Task: estimate the BEEF-vdW result for orthorhombic Ca2Cu4Ge3Pt (space group C222, #21).
Answer: DOS near E_F (about ±0.4 eV) 0.413 states/eV per atom